Simulation summary

Formula, Case, Theory, Remark, Result
"free-standing HfO2 slab (parent phase: tetragonal P42/nmc, orientation: (101), cation layers: 8)", "orientation given for a 3.6 × 3.6 × 5.2 Å bulk cell, each surface carrying 4 adsorbed H2O per 45 Å²", r²SCAN on r²SCAN+rVV10 geometries, not checked against measurements; it may have no barrier to the lower form; only metastable, relative energy ΔE taking the bulk m-phase (P21/c) and isolated H2O at 0 K as zero 92.2 meV per cation
"freestanding Hf0.5Zr0.5O2 membrane with (110) faces and 4 cation layers, derived from the centrosymmetric Pbcn polymorph", "2 H2O adsorbed on each side of the slab per 39 Å² cell, Hf and Zr on alternating planes, indexed to a 5.0 × 5.7 × 5.2 Å bulk cell", r²SCAN+rVV10, not checked against measurements, "relative energy ΔE taking the bulk m-phase (P21/c) and isolated H2O at 0 K as zero 156.8 meV per cation; polymorph energy of the bulk from which the slab was cut, measured from the monoclinic (P21/c) bulk 131.8 meV per cation"